First-principles data

Compound	Symmetry	Case	Functional	Remark	Result	experiment
BiAsSeTe2	No. 160	ultrathin sheet, 1 layer	PBE+D3(BJ)	-	ionization energy 5.08 eV	-
perovskite lanthanum lutetium oxide	-	Cl_O (4-fold site), 8.33% Cl	r2SCAN+rVV10	doubtful	net spin moment of the cell 1 μB	-
beta-mercuric sulfide	-	-	PET-MAD-S 1.6 (machine-learned potential)	-	longitudinal speed of sound in a polycrystal 3.061 km/s; transverse speed of sound in a polycrystal 1.255 km/s; elastic Debye temperature 142.5 K	HgS (cinnabar, P3121): longitudinal speed of sound 2.4 km/s, transverse speed of sound 1.27 km/s; HgS (phase not stated): Debye temperature 152 K (calorimetric, extrapolated to 0 K)
ordered TiGe0.5Si1.5	No. 5	neutral Vac_Ti (next to 3 Ge and 7 Si), 36-atom cell, from the pure elements	PET-OMAD-S (machine-learned potential)	-	formation energy 3.77 eV	-
1T-PtSSe	-	neutral Cu_i, 27-atom cell, from the pure elements	PET-MAD-S 1.6 (machine-learned potential)	doubtful: it includes the strain energy of another functional's geometry	formation energy 1.55 eV	-
GaB5Sb2As4	Cm	-	MACE-MPA-0 (machine-learned potential)	-	volume 16.8 Å³ per atom	-
HfGe3O8	No. 10	-	rSCAN	doubtful: it includes the strain energy of another functional's geometry	formation energy -2.34 eV per atom	-
bismuth(III) telluride (Bi2Te3)	No. 166	ultrathin sheet, 2 layers	PBE+D3(BJ)	-	cleavage energy 0.46 J/m²	-